{"compound": "Al1 As1 In1 P1(11-20) surface", "space_group": "R3m", "system": "d_slab = 16.3 Å", "method": "HSE06@PBE", "ionization potential (IP) [eV]": 5.4}